{"compound": "Nb₃WC₄", "space_group": "Pm3̄m", "system": "neutral C vacancy defect (VC) (next to 6 Nb), 32-atom cell, from the pure elements", "method": "SevenNet-l3i5 (machine-learned potential)", "E_form [eV]": -0.20}
{"compound": "AsSbSeTe₂", "space_group": "R3m", "method": "r2SCAN", "calculated smallest valence-to-conduction band gap at the same k-point [eV]": 0.317}
{"compound": "sinoite (Si₂N₂O)", "system": "(110)-oriented surface, 4.7 Å film", "method": "HSE06@PBE", "ionization potential [eV]": 7.70}
{"compound": "3C-SiC", "system": "(110)-oriented surface, 7.7 Å film, hydrogen-capped", "method": "PBE0@PBE", "ionization potential [eV]": 6.10}
{"compound": "TiSnSe4", "space_group": "Pmn21", "method": "r2SCAN", "mean density of states in a window of roughly ±0.4 eV centred on EF [states/eV per atom]": 0.301}
{"compound": "beta-MnB", "system": "(001)-oriented surface, 4.1 Å film", "method": "PBE", "remark": "doubtful", "net spin moment [μB/atom]": 0.49}
{"compound": "Zr₂Si", "space_group": "I4/mcm", "system": "(101)-oriented surface, 8.2 Å film", "method": "RPBE", "remark": "doubtful: it includes the strain energy of another functional's geometry", "specific surface energy [J/m²]": 1.94}
{"compound": "ordered AlP₀.₅As₀.₅", "space_group": "R3m", "system": "(112̄0)-oriented surface, 5.9 Å film", "method": "PBEsol", "calculated bandgap energy [eV]": 0.26}
{"compound": "Cu₂O", "space_group": "Pn3̄m", "system": "(111)-oriented surface, 12.2 Å film", "observed": "Cu2O (Pn-3m): electron affinity 3.1 eV (approximate value)", "method": "r2SCAN", "conduction band minimum below the vacuum level [eV]": 4.08}
{"compound": "PdNi", "space_group": "R3̄m", "system": "(101̄0)-oriented surface, 3.8 Å film", "method": "PBEsol", "net spin moment [μB/atom]": 0.60}
{"compound": "La₅Sb₃", "space_group": "P6₃/mcm", "system": "Ge substituting for Sb (GeSb), 1 in 12", "method": "PBE", "substitution energy [eV]": 0.91}
{"compound": "HfGeSn₂O₈", "space_group": "Immm", "method": "PBE", "average distance between Ge and its 6 nearest neighbours [Å]": 1.962}
{"compound": "TaNbCN", "space_group": "P3m1", "system": "neutral Ta vacancy, 36-atom cell, from the pure elements", "method": "PET-OMat-S (machine-learned potential)", "E_form [eV]": 1.81}
{"compound": "normal spinel MgIn₂O₄", "system": "neutral Mg vacancy defect (VMg), 28-atom cell", "method": "r2SCAN", "calculated widest band gap in the vicinity of the Fermi level [eV]": 2.005, "calculated energy separation between the highest filled and lowest empty states [eV]": 0.302}
{"compound": "ordered Mg₀.₅Zn₀.₅O", "space_group": "Cm", "system": "Cu substituting for Mg (CuMg) (site 4 of 4), 1 in 8", "method": "r2SCAN", "total magnetic moment per cell [μ_B]": 1, "largest local magnetic moment (spin contribution) [μ_B]": 0.660}
{"compound": "CsRb3Cl4", "space_group": "Pm-3m", "method": "HSE06", "calculated bandgap energy [eV]": 6.01}
{"compound": "CdZnTe2", "space_group": "Cm", "system": "(010) surface, 11.1 Å film", "method": "MACE-MPA-0+D3(BJ) (machine-learned potential)", "specific surface energy [J/m²]": 0.36}
{"compound": "ScGaAl₆N₈", "space_group": "C2/m", "system": "neutral N vacancy defect (VN) (next to 4 Al, 1 Ga and 1 Sc), 48-atom cell", "method": "revTPSS", "remark": "doubtful", "total magnetic moment per cell [μ_B]": 1}
{"compound": "Ti₄CN₃", "space_group": "C2/m", "method": "PET-OMat-S (machine-learned potential)", "modulus of rigidity (Hill average) [GPa]": 172.5, "VRH Young's modulus [GPa]": 424.4, "Poisson's ratio from the Hill-averaged bulk and shear moduli": 0.230, "speed of sound (longitudinal, polycrystalline) [km s⁻¹]": 9.712, "S-wave velocity of the polycrystalline material [km s⁻¹]": 5.748, "Debye temperature from elastic constants [K]": 887.0}
{"compound": "ZrTiN2", "space_group": "Cmmm", "system": "neutral N vacancy (site 2 of 4), 32-atom cell", "method": "PBEsol", "mean density of states in a window of roughly ±0.4 eV centred on EF [states/eV per atom]": 0.387}
{"compound": "Nb₂W₂MoS₁₀", "space_group": "Cm", "method": "MACE-MPA-0 (machine-learned potential)", "remark": "doubtful: it includes the strain energy of another functional's geometry", "enthalpy of formation [eV atom⁻¹]": -0.90}
{"compound": "GaTeCl", "space_group": "Pnnm", "system": "sheet, 2 layers", "method": "r2SCAN+D3(BJ)", "conduction band minimum below the vacuum level [eV]": 4.19}
{"compound": "TiTaSi₄", "space_group": "P2₁/m", "system": "(010)-oriented surface, 5.4 Å film", "method": "rSCAN", "mean density of states in a window of roughly ±0.2 eV centred on EF [states/eV per atom]": 0.465}
{"compound": "ordered K₀.₆Na₀.₄Cl", "space_group": "Immm", "system": "(010)-oriented surface, 9.1 Å film", "method": "MACE-MPA-0+D3(BJ) (machine-learned potential)", "specific surface energy [J/m²]": 0.24}
{"compound": "Cd5HgS3Te3", "space_group": "Pm", "method": "PET-OMAD-S+D3(BJ) (machine-learned potential)", "enthalpy of formation [eV atom⁻¹]": -0.38}
{"compound": "O3-type NaCrS₂", "system": "Ni substituting for Cr (NiCr), 1 in 7", "method": "LDA", "calculated energy separation between the highest filled and lowest empty states [eV]": 0.000}
{"compound": "LaAlO3", "space_group": "I4/mcm", "system": "(100) surface, 8.1 Å film", "method": "PBE", "average nearest-neighbor distance [Å]": 1.979, "geometric slab thickness excluding atomic radii [Å]": 7.405, "closest atom–atom distance [Å]": 1.830}
{"compound": "ordered Ga₀.₂Al₀.₈P", "space_group": "Imm2", "system": "(100)-oriented surface, 7.7 Å film", "method": "r2SCAN", "conduction band minimum below the vacuum level [eV]": 4.27}
{"compound": "TiNbO₄", "space_group": "I4̄m2", "system": "(100)-oriented surface, 7.9 Å film", "method": "HSE03", "calculated bandgap energy [eV]": 0.00}
{"compound": "ordered Hf₀.₅Ti₀.₅O₂", "system": "thin film exposing the (001) face, about 7 Å thick (on the ordered crystal's own axes), with Te for the outermost O", "method": "TPSS", "conduction band minimum below the vacuum level [eV]": 4.59}
{"compound": "NiAl₂", "space_group": "Immm", "system": "(001)-oriented surface, 16.0 Å film", "method": "PW91", "mean density of states in a window of roughly ±0.2 eV centred on EF [states/eV per atom]": 0.477}
{"compound": "Pd₄Au₃Ag₂In₃", "space_group": "Imm2", "method": "MACE-MPA-0 (machine-learned potential)", "enthalpy of formation [eV atom⁻¹]": -0.32}